Formula & Space group & Case & Theory & Result \\
\hline
tetragonal Lu$_{2}$Fe$_{2}$O$_{3}$Se$_{2}$ & I4/mmm & - & PBEsol+DMFT & largest lasting moment of a d shell in the paramagnet 3.709 μB; largest instantaneous moment of a d shell 3.752 μB \\
orthorhombic Fe$_{10}$Ga$_{5}$Si & Immm & - & PBEsol+DMFT & largest lasting moment of a d shell in the paramagnet 2.331 μB; largest instantaneous moment of a d shell 2.614 μB \\
tetragonal FeNi$_{3}$ & I4/mmm & - & PBEsol+DMFT & largest lasting moment of a d shell in the paramagnet 2.511 μB; largest instantaneous moment of a d shell 2.737 μB \\
CuBeSe2 & I-42d & - & PBEsol+DMFT & largest lasting moment of a d shell in the paramagnet 0.011 μB; largest instantaneous moment of a d shell 0.302 μB; mass enhancement of the quasiparticles 1.002 \\
FeCo2Ni & P4/mmm & on the lattice of WCo2Ni & PBEsol+DMFT & largest lasting moment of a d shell in the paramagnet 2.287 μB; largest instantaneous moment of a d shell 2.617 μB \\
monoclinic ordered Sr$_{0.5}$Ca$_{0.5}$Ni$_{2}$F$_{6}$ & C2/m & +2% biaxial strain in the (001) plane, other dimensions held & PBEsol+DMFT & largest lasting moment of a d shell in the paramagnet 1.937 μB; largest instantaneous moment of a d shell 1.953 μB \\
Cr2FeGa & F-43m & - & PBEsol+DMFT & largest lasting moment of a d shell in the paramagnet 0.683 μB; largest instantaneous moment of a d shell 2.117 μB; mass enhancement of the quasiparticles 1.619 \\
trigonal ordered TiW$_{0.5}$Mo$_{0.5}$Co$_{4}$ & P3m1 & +5.4% shear strain between [0001] and [1-100] & PBEsol+DMFT & largest lasting moment of a d shell in the paramagnet 0.407 μB; largest instantaneous moment of a d shell 1.792 μB; mass enhancement of the quasiparticles 1.511 \\
monoclinic Co$_{2}$Hf$_{3}$Ge$_{4}$ & C2/m & - & PBEsol+DMFT & largest lasting moment of a d shell in the paramagnet 0.254 μB; largest instantaneous moment of a d shell 1.390 μB; mass enhancement of the quasiparticles 1.316 \\
orthorhombic Sr$_{3}$Cu$_{2}$O$_{5}$ & Cmmm & - & PBEsol+DMFT & largest lasting moment of a d shell in the paramagnet 0.248 μB; largest instantaneous moment of a d shell 0.769 μB; mass enhancement of the quasiparticles 1.978 \\
monoclinic PtVMoS$_{6}$ & Cm & - & PBEsol+DMFT & largest lasting moment of a d shell in the paramagnet 0.193 μB; largest instantaneous moment of a d shell 1.781 μB; mass enhancement of the quasiparticles 1.136 \\
rhombohedral K$_{2}$MnGeF$_{6}$ & R$\bar{3}$ & +1% biaxial strain in the (0001) plane & PBEsol+DMFT & largest lasting moment of a d shell in the paramagnet 4.910 μB; largest instantaneous moment of a d shell 4.918 μB \\
hexagonal WNi$_{7}$ & P$\bar{6}$m2 & +3% uniaxial strain along [1-100], other dimensions held & PBEsol+DMFT & largest lasting moment of a d shell in the paramagnet 0.331 μB; largest instantaneous moment of a d shell 1.051 μB; mass enhancement of the quasiparticles 1.704 \\
trigonal NbWMo & P3m1 & at 16 GPa & PBEsol+DMFT & largest lasting moment of a d shell in the paramagnet 0.062 μB; largest instantaneous moment of a d shell 1.732 μB; mass enhancement of the quasiparticles 1.053 \\
orthorhombic Co$_{3}$Cu$_{3}$Sn$_{2}$ & Pmmm & -1% uniaxial strain along [010] & PBEsol+DMFT & largest lasting moment of a d shell in the paramagnet 0.756 μB; largest instantaneous moment of a d shell 1.503 μB; mass enhancement of the quasiparticles 2.091 \\
monoclinic FeSO$_{4}$ & C2/c & - & PBEsol+DMFT & largest lasting moment of a d shell in the paramagnet 3.859 μB; largest instantaneous moment of a d shell 3.878 μB \\